{"formula": "Cs2ZrCl4F2", "sg": "C2/m", "xc": "DFT-HSE06", "calculated Eg^dir [eV]": 5.11}
{"formula": "CsCuMgS2", "sg": "Cmme", "xc": "DFT-r2SCAN", "bulk modulus [GPa]": 26}
{"formula": "AlN4NaSi2 (103)", "sg": "I-4, no. 82", "xc": "DFT-r2SCAN", "remark": "may be polar", "surface energy σ [J/m^2]": 1.99}
{"formula": "Mg4O5Zn", "sg": "C2/m, no. 12", "xc": "vdW-DF3-opt2", "cell volume per atom [Å^3/atom]": 9.5}
{"formula": "Hf3O8Ti", "sg": "P-1, no. 2", "xc": "TASK", "calculated smallest vertical gap minus fundamental gap at the TASK level [eV]": 0.03}
{"formula": "Mn6Ga2C", "sg": "P4/mmm", "xc": "DFT-r2SCAN", "ratio of the second-largest to the largest principal plasma energy": 1, "total solar absorptance of a smooth, flat surface [%]": 48, "daylight transmittance at a film thickness of 10 nm [%]": 26, "−ε1/ε2 at 633 nm": 0.00, "reflectance (633 nm) [%]": 49, "polarization contrast in reflectance at 633 nm [points]": 11}
{"formula": "Sb2OSe2", "sg": "C2/m", "xc": "strained cells' stresses (r2SCAN+rVV10)", "AMSET input longitudinal modulus [GPa]": 56}
{"formula": "CsMg4P3", "sg": "P4/mmm, no. 123", "xc": "HSEsol", "calculated bandgap [eV]": 1.95}
{"formula": "LiNbO3-type ZnSnO3", "sg": "R3c", "xc": "PBEsol, with the gap widened to HSE06's", "ion-clamped dielectric constant (Eg increased to the HSE06 value)": 4.2, "static permittivity εs (HSE06-corrected band gap)": 17.2}
{"formula": "NaBa3Ti5Ta3O21", "sg": "Cmc21", "case": "(001) surface", "xc": "DFT-r2SCAN", "surface energy σ [J/m^2]": 1.06}
{"formula": "Pd2InTe", "sg": "P21/c", "case": "(100) surface", "xc": "DFT-r2SCAN", "work function φ [eV]": 4.92}
{"formula": "Nb2O8ZnZr", "sg": "P2, no. 3", "xc": "DFT-r2SCAN", "shear modulus G [GPa]": 55, "tensile modulus [GPa]": 149}